Calculated properties

- bare Rh(111), surface Rh atom (bonded to 9 Rh, and to W of the adsorbate; 0.2 Å above the adsorbate-free surface's top heavy atom) beside the adsorbed product of the step WF6 → WF5* + F*, coverage 1.01 per nm²: r²SCAN+rVV10 (remark: the product may have lower forms) smallest bonded Rh–Rh distance 2.68 Å, length of the longest rhodium–rhodium bond 2.83 Å, surface–adsorbate Rh–W bond length 2.32 Å